{"formula": "initially bare GaN(10-10) after substitution of 6.1 N per nm², each by 3 F", "case": "removal of one surface atom as GaF3(g), 0.99 nm² cell", "xc": "rev-vdW-DF2//r2SCAN+rVV10", "remark": "not checked against measurements; a rebuilt layer, which a real surface needn't reach; an upper bound", "minimum removal energy over the sites sampled, any ligands coming from the surface [eV]": 1.72}
{"formula": "Si(110), with one H on each top Si atom, after replacing 0.8 H per nm² by I", "case": "removal of one surface atom as SiI(g), 1.25 nm² cell", "xc": "r2SCAN+rVV10", "remark": "not checked against measurements; an upper bound", "minimum removal energy over the sites sampled, any ligands coming from the surface [eV]": 5.72}
{"formula": "initially bare 4H-SiC(11-20), after adsorbing 0.9 HF per nm²", "case": "removal of one surface atom as SiF(g), 1.07 nm² cell", "xc": "r2SCAN+rVV10", "remark": "not checked against measurements; an upper bound", "minimum removal energy over the sites sampled, any ligands coming from the surface [eV]": 9.25}